{"compound": "chalcopyrite CdSnP2", "method": "the relaxation of a second structure type (r2SCAN+rVV10)", "theoretical change of the functional's gap to the α-NaFeO2-type form [eV]": -0.81, "change of volume to the α-NaFeO2-type form [%]": -19.3}
{"compound": "Zn2OS", "space_group": "No. 122", "method": "the relaxation of a second structure type (r2SCAN)", "theoretical change of the functional's gap to the α-NaFeO2-type form [eV]": -1.72, "change of volume to the α-NaFeO2-type form [%]": -15.7}
{"compound": "copper mercury telluride (CuHgTe2)", "space_group": "No. 122", "method": "the relaxation of a second structure type (r2SCAN+rVV10)", "theoretical change of the functional's gap to the α-NaFeO2-type form [eV]": 0.00, "change of volume to the α-NaFeO2-type form [%]": -18.1}